Simulation summary

PBEsol gives the (017) surface of La₃Ni₄Si₄ [Immm] (NM calculation) a surface energy γ of 1.26 J/m^2.
r2SCAN predicts that LaNi₄Si [Cmmm] has a density ρ of 7.87 g/cm^3, an energy relative to competing phases of -15 meV per atom, an E_coh of 5.04 eV atom⁻¹ and a total density of states (TDOS) at E_F of 0.64 per eV per atom.